Computed values

At the r²SCAN+rVV10 level, a sheet of MoSSe (uniaxially strained in-plane by -0.75%, normal to a shortest lattice vector) (remark: doubtful) shows an electron affinity of 4.4 eV. At the LDA level, a sheet of ScTeCl (uniaxially strained by -1% along a shortest lattice vector) shows an electron affinity of 5.1 eV. At the PBE level, a sheet of GeBiSbTe4 (uniaxially strained in-plane by +1%, normal to a shortest lattice vector) (remark: doubtful) shows an electron affinity of 4.9 eV. At the PBE level, a sheet of ScGe2SbS5 (-2% uniaxial strain along a shortest lattice vector) (remark: doubtful) shows an electron affinity of 5.5 eV. At the PBE level, a sheet of Cd2PCl (+2.4% in-plane uniaxial strain perpendicular to the shortest lattice vector, other dimensions fixed) (remark: doubtful) shows an electron affinity of 4.6 eV. At the LDA level, a sheet of BaSb2Te4 shows an electron affinity of 4.6 eV. At the PBE level, a sheet of SnGeS2 shows an electron affinity of 3.8 eV. According to PBEsol, a sheet of KBiCl4 has an electron affinity of 4.7 eV.